Simulation summary

At the HSE12 level, InScAl₃N₅ (R3m) (under uniaxial strain of -1.2% in the [0001] direction) shows a computed smallest valence-to-conduction band gap at the same k-point of 3.256 eV, a strain energy per atom of 1.921 meV atom⁻¹ and a uniaxial stress (tension positive) of -4.222 GPa.

At the LDA+U level, CaMn2O8 (P-3m1) (remark: without LO-TO splitting) shows an ω_max(Γ) of 1019 cm-1.

At the WC level, CaLiSn (I4/mmm) shows a density of states within about 0.2 eV of the Fermi energy of 0.639 states/eV per atom.

According to HSE06, chalcopyrite MgSiAs₂ (+3% (001) biaxial strain, out-of-plane dimension fixed) (remark: without LO-TO splitting) has an ω_max(Γ) of 380 cm-1.

According to r²SCAN, Pb5SSe2Te2 (R3m) has an enthalpy of formation of -0.60 eV/atom.

At the HISS level, Mg4ZnS2Se3 (Imm2) (+0.75% biaxial strain in the (001) plane) shows a computed smallest valence-to-conduction band gap at the same k-point of 4.077 eV.

According to r²SCAN, LiClF₂ (C2/m) has a V/N of 13.0 Å³/atom.

At the PBEsol level, Nb₃W₅ (Im-3m) shows a V/N of 16.3 Å³/atom.